Q: What does rev-vdW-DF2 give for the reaction Ru(tmm)(CO)3* → Ru(tmm)(CO)2* + CO* on Ru(10-15) precovered with 8.9 CO per nm² (1.69 nm² cell, tmm: trimethylenemethane) (remark: this method missed its lab check on clean surfaces' barriers)?
A: The ETS − E(gas-phase reactant) is -2.61 eV.

Task: estimate the optB88-vdW//rev-vdW-DF2 result for the reaction H2O2* → 2 OH* on Ir(111) precovered with 2.9 PF3 per nm² (1.03 nm² cell) (remark: the same calculation in rev-vdW-DF2 missed its lab check on clean surfaces' barriers; any barrier to entering the layer is left out).
Answer: ETS − E(gas-phase reactant) -0.70 eV